{"formula": "SbP", "sg": "Aem2", "case": "sheet, 3 layers", "xc": "PBE+D3(BJ)", "avg. NN distance r_NN [Å]": 2.462, "vertical distance between the top and bottom atoms [Å]": 13.05, "average spacing between neighboring layers [Å]": 5.282}